* Ta2TiNb3 [R-3m]: HSE06 density of states within about 0.2 eV of the Fermi level 0.769 states/eV per atom, shear modulus (Hill average) 61.94 GPa, Young's modulus (Hill average) 167.1 GPa, elastic constant C11 286.1 GPa, elastic constant C12 163.4 GPa, elastic constant C13 126.1 GPa
* ScGe [Cmcm]: WC density of states within about 0.2 eV of the Fermi level 0.518 states/eV per atom, mean Fermi velocity 4.374 10⁵ m/s